First-principles data

* Sr₂CaAg₂Al₇ (No. 12), neutral missing Al atom (v_Al) (site 1 of 3), 36-atom cell: r²SCAN mean outward NN displacement Δr around the defect 0.051 angstrom, maximum atomic displacement in the host lattice 0.117 angstrom
* VCr (No. 65): r²SCAN atomic volume 12 Å³/atom
* Co3PtNi2 (C2/m), (100) surface, 11.4 Å film: HSE06 (remark: doubtful: it includes the strain energy of another functional's geometry) surface energy per unit area 1.7 J m-2
* PtTe (No. 166): rVV10 electronic density of states near the Fermi level (within about 0.4 eV) 0.487 states/eV per atom
* Ca2LaCu4Ga2 (C2/m): r²SCAN atomic volume 20 Å³/atom
* SbSe₂ (No. 12): r²SCAN+D3(BJ) ρ_calc 5.671 g/cm³, average nearest-neighbour interatomic distance 2.523 angstrom, a 16.30 angstrom, b-axis length 4.057 angstrom, c 12.17 angstrom, conventional-cell β 125.5 degrees
* In3Al4P4Sb3 (R3m), neutral Sb vacancy (site 2 of 3), 42-atom cell, from the pure elements: LDA (remark: doubtful: it includes the strain energy of another functional's geometry) ΔE_f 0.1 eV
* CdHgTe2 (P3m1), Bi substituting for Te (site 4 of 6), 1 in 24: HSE06 (remark: doubtful: it includes the strain energy of another functional's geometry) substitution energy 1.5 eV
* ordered Sr₀.₅Ca₀.₅Bi₃ (No. 123), substitutional Ba on the Sr site (Ba_Sr), 1 in 4: r²SCAN a 5.009 angstrom, c 10.12 angstrom, average distance from the dopant site to its 12 nearest neighbors 3.644 angstrom, change in average atomic volume 0.761 %
* Nb4W2C5 (C2): HISS electronic density of states near the Fermi level (within about 0.4 eV) 0.291 states/eV per atom
* AgZnGaS₃ (No. 8), (010) slab, 9.5 Å film: LDA electron affinity (EA) 4.4 eV
* MnHgTe2 (R-3m): PBEsol (remark: without LO-TO splitting) highest-frequency Γ mode without LO–TO splitting 234 1/cm